- HgZnS2 in P3m1: Stillinger-Weber (force field) elastic constant C44 22.95 GPa
- KLaFeTaO6 in P4mm, #99: MACE-MPA-0 (machine-learned potential) (remark: not the ground state) elastic constant C44 14.42 GPa
- ordered FeSn0.25Si0.75 in R3, #146: SevenNet-0 (machine-learned potential) elastic constant C44 45.49 GPa
- GaInAsN in R3m, #160: PET-OMAD-S (machine-learned potential) elastic constant C44 23.42 GPa, Poisson's ratio (Hill average) 0.396, Vickers hardness (empirical estimate) 2.485 GPa, longitudinal speed of sound in a polycrystal 3.967 km/s, transverse speed of sound in a polycrystal 1.647 km/s, elastic Debye temperature 209.0 K
- In6P5As in R3: SevenNet-0 (machine-learned potential) elastic constant C44 25.87 GPa
- ordered In0.5Ga0.5Sb in P3m1, #156: PET-OMat-S (machine-learned potential) elastic constant C44 17.76 GPa, Poisson's ratio (Hill average) 0.273, Vickers hardness (empirical estimate) 3.164 GPa, longitudinal speed of sound in a polycrystal 3.549 km/s, transverse speed of sound in a polycrystal 1.983 km/s, elastic Debye temperature 204.2 K
- Ga7P4As3 in R3m: GFN1-xTB (tight binding) elastic constant C44 31.37 GPa, Poisson's ratio (Hill average) 0.266, Vickers hardness (empirical estimate) 5.304 GPa, longitudinal speed of sound in a polycrystal 5.063 km/s, transverse speed of sound in a polycrystal 2.857 km/s, elastic Debye temperature 332.4 K
- fcc Ti: SCAN elastic constant C44 47.03 GPa
- ScIn2AlO6 in P-6m2, #187: MACE-MPA-0 (machine-learned potential) elastic constant C44 81.13 GPa, Poisson's ratio (Hill average) 0.311, longitudinal speed of sound in a polycrystal 6.834 km/s, transverse speed of sound in a polycrystal 3.578 km/s, elastic Debye temperature 516.6 K
- HgGeO3 in R32, #155: SevenNet-l3i5 (machine-learned potential) elastic constant C44 26.52 GPa, Poisson's ratio (Hill average) 0.418, longitudinal speed of sound in a polycrystal 4.460 km/s, transverse speed of sound in a polycrystal 1.676 km/s, elastic Debye temperature 245.7 K
- Heusler AuAgZn2: r²SCAN+D3(BJ) elastic constant C44 65.47 GPa, Poisson's ratio (Hill average) 0.397
- LiScTe2 in R3m, #160: SevenNet-0 (machine-learned potential) elastic constant C44 6.68 GPa
- Hg3Zn3TeS2Se3 in P31m, #157: Stillinger-Weber (force field) elastic constant C44 23.60 GPa, Poisson's ratio (Hill average) 0.325, longitudinal speed of sound in a polycrystal 3.886 km/s, transverse speed of sound in a polycrystal 1.979 km/s, elastic Debye temperature 225.1 K
- Hg2Zn2S3Se in P3m1, #156: PET-OMat-S (machine-learned potential) elastic constant C44 20.71 GPa, Poisson's ratio (Hill average) 0.321, longitudinal speed of sound in a polycrystal 3.681 km/s, transverse speed of sound in a polycrystal 1.890 km/s, elastic Debye temperature 217.7 K
- Fe2CoAu in P4/mmm: EAM (force field) (remark: doubtful: the cell is unstable against strain in DFT) elastic constant C44 101.3 GPa, Poisson's ratio (Hill average) 0.350, longitudinal speed of sound in a polycrystal 4.636 km/s, transverse speed of sound in a polycrystal 2.229 km/s, elastic Debye temperature 321.9 K
- CaAgScN2 in R3m: PET-MAD-S 1.6 (machine-learned potential) elastic constant C44 28.57 GPa, Poisson's ratio (Hill average) 0.317, longitudinal speed of sound in a polycrystal 5.223 km/s, transverse speed of sound in a polycrystal 2.705 km/s, elastic Debye temperature 366.3 K